Simulation summary

compound, symmetry, functional, calculated direct band gap [eV], observed
orthorhombic AlInN2, #31, DD-r2SCANH, 2.541, "Al0.5In0.5N (alloy, wurtzite, P63mc): optical gap = 2.56 eV (film, sputtered on sapphire, degenerate n-type 10^20-10^21 cm-3, Burstein-Moss shifted)"
ScGa4AlSb6, P3m1, HSE06, 0.976, -